DFT results

When the Li_Zn-Vac_O associate in monoclinic indium gallium zinc oxide (InGaZnO4) in P2/m (Ga and Zn ordered in rows, charge +1, on the O site with 1 Zn at 1.98 Å and 3 In at 2.15 to 2.17 Å, atom: In with 5 O at 2.10 to 2.21 Å, 2.4 Å from the defect) is calculated with HSE06 ΔSCF on r2SCAN geometries (remark: such values missed their lab check, which had only other elements), the In 3d BE shift referenced to the same crystallographic site in the pristine host is 0.78 eV and the ΔEB(In 3d) relative to the perfect-crystal In site average is 0.75 eV.